With r2SCAN, we obtain for (Mg, Sn) co-doped layered hexagonal GaN with 16.7% Mg and 16.7% Sn on the cation sites, layers held flat (no applied stress, one SQS realization with cell contents Ga32Mg8Sn8N48) (remark: not checked against measurements) an energy relative to the wurtzite phase of 353.0 meV per formula unit.